First-principles data

| formula | case | functional | remark | dissociation energy into 2 separate interstitial F atoms 4.2 Å into amorphous Al<sub>2</sub>O<sub>3</sub> (positive if bound), Fermi level at the valence band maximum of amorphous InGaZnO<sub>4</sub> [eV] | energy gained by binding 2 separate interstitial F atoms from 4.2 Å into a-Al<sub>2</sub>O<sub>3</sub> (positive if bound), E<sub>F</sub> at the middle of the a-InGaZnO<sub>4</sub> band gap [eV] | dissociation energy into 2 separate interstitial F atoms 4.2 Å into amorphous Al<sub>2</sub>O<sub>3</sub> (positive if bound), Fermi level at the conduction band minimum of amorphous InGaZnO<sub>4</sub> [eV] |
|---|---|---|---|---|---|---|
| O vacancy decorated with 2 F atoms near the amorphous Al<sub>2</sub>O<sub>3</sub>/amorphous InGaZnO<sub>4</sub> interface | 5.1 Å into the amorphous Al2O3 from interface 2 | r2SCAN | one site in one model; includes a wider rearrangement of the stack; a lower structure may be missing; not checked against measurements | 0.59 | 0.59 | 0.59 |